DFT results

formula  space group  case  experiment  functional  remark  surface energy [J/m²]
Y5Au4Al  P4/mmm  (101) surface plane, 13.9 Å slab  -  mBEEF  doubtful: it includes the strain energy of another functional's geometry  1.33
MgZnSe2  I-42d  (110) surface, 4.1 Å film  -  PET-OMat-S (machine-learned potential)  -  0.30
Ba5Sr2Au2  P-3m1  (11-20) surface plane, 6.7 Å slab  -  MACE-MPA-0 (machine-learned potential)  -  0.29
Ti2PtAgAl2  P-6m2  (11-20) surface plane, 8.8 Å slab  -  EAM (force field)  -  1.14
TaRhCuGa  F-43m  (110) surface plane, 10.8 Å slab  -  WC  doubtful: it includes the strain energy of another functional's geometry  2.00
ordered Sr0.5Ca0.5NbO3  I-42m  (100) surface plane, 5.6 Å slab  -  GGA-PBEsol  -  1.27
CaZnAs  C2/m  (010) surface plane, 6.3 Å slab  -  r2SCAN+rVV10  -  0.83
V3GaC  Cmcm  (110) surface plane, 8.5 Å slab  -  GGA-PBEsol  -  3.13
VRuIrGa  F-43m  (110) surface plane, 6.4 Å slab  -  vdW-DF-cx  doubtful: it includes the strain energy of another functional's geometry  2.37
HgZn4SeTe4  R3m  (11-20) surface, 6.4 Å film  -  GGA-PBEsol  -  0.28
Mg5Zn  P-6m2  (11-20) surface plane, 4.7 Å slab  -  GGA-PBEsol  -  0.83
LiP  P21/c  (010) surface, 9.8 Å film  -  r²SCAN  -  0.77
K2SrZn2S4  C2/m  (010) surface plane, 6.0 Å slab  -  r2SCAN+D3(BJ)-ATM  -  0.69
AgIn5  P4/mmm  (110) surface plane, 9.2 Å slab  -  DFT-LDA  doubtful: it includes the strain energy of another functional's geometry  0.64
Hf2CBi  P63/mmc  (11-20) surface, 8.5 Å film  -  r²SCAN  -  1.59
ordered Sn0.5Ge0.5Se0.5Te0.5  Cc  (010) surface plane, 8.4 Å slab  -  MACE-MPA-0 (machine-learned potential)  -  0.16
MnNi5  Cmmm  (100) surface plane, 5.2 Å slab  -  r²SCAN  -  2.50
ZrGe (zirconium monogermanide)  Pnma  (110) surface plane, 5.1 Å slab  -  r²SCAN  -  1.48
Ta5W4Pt  P4/mmm  (110) surface plane, 6.9 Å slab  -  GGA-PBEsol  -  2.98
BeCdSe2  Pna21  (100) surface plane, 6.7 Å slab  -  r²SCAN  -  0.37
Zr6PtPd  I4/mmm  (100) surface plane, 9.3 Å slab  -  r²SCAN  -  1.66
Ag3AuS2  Ibam  (010) surface plane, 6.3 Å slab  -  PET-OMAD-S (machine-learned potential)  -  0.24
Ta (tantalum)  Im-3m  (001) surface plane, 14.8 Å slab  Ta (Im-3m): mean surface energy = 2.5 J/m² (solid at melting point)  GGA-PBEsol  -  2.77
Ta4NiP  P4/mcc  (101) surface, 3.8 Å film  -  GGA-PBEsol  -  2.62
Cs2IrClBr5  I4mm  (100) surface, 7.4 Å film  -  GGA-PBEsol  -  0.10
Ag2SnTe3  Cmc21  (110) surface plane, 6.7 Å slab  -  r2SCAN+SOC  doubtful: it includes the strain energy of another functional's geometry  0.25
NiAuIn4  P4/mmm  (101) surface plane, 7.3 Å slab  -  PET-OMat-S (machine-learned potential)  -  0.55
Hf4C2AsTe  P-6m2  (11-20) surface, 6.9 Å film  -  r²SCAN  -  1.94
VCr  Imma  (110) surface plane, 5.8 Å slab  -  r²SCAN  -  3.49
LaAu2ZnGa2  P-3m1  (11-20) surface plane, 4.4 Å slab  -  PET-MAD-S 1.6 (machine-learned potential)  -  0.99
CsPbBiCl6  P312  (11-20) surface, 7.3 Å film  -  PET-OMat-S (machine-learned potential)  -  0.11
Nb3W2Mo4  P-3m1  (10-10) surface, 15.5 Å film  -  PET-MAD-S 1.6 (machine-learned potential)  -  3.11